Calculated properties

compound & case & theory & remark & result \\
\hline
wet-etch reaction in which HF in water breaks the Si-Si bond of silicon modeled as a Si(SiH3)2(OH)-SiH3 cluster & 6 extra explicit H2O, [etchant] = 1 M, associative pathway & B3LYP-D4/C-PCM & this method missed its lab check & ΔG at 25 °C from the lower to the upper of the two points defining the ωB97M-V barrier 114.3 kJ mol⁻¹ \\
H/Si(001)-(2×1) & reaction SnCl4(g) + H* → SnCl3* + HCl(g) (exchange with a surface group; the two bonds swap partners) at a surface Ge atom next to Ge, cell cross-section 2.36 nm² parallel to the surface & HSE06-D3(BJ)//r²SCAN+rVV10 & not checked against measurements; other bonds change too & surface reaction barrier from the adsorbed reactant, E_act 1.06 eV; TS energy vs. separated reactants 0.51 eV; ΔE‡_rev (adsorbed products) 1.59 eV; maximum uphill energy along the full pathway through desorption, from any state to any later one 1.06 eV \\